Within AM05, Ca2RhNi2 [Immm, no. 71] is found to have a cell volume per atom of 18 A^3/atom.
Cs2Au2ZnHgTe4 [C222] was studied in WC, where its electron effective mass equals 0.29 m0.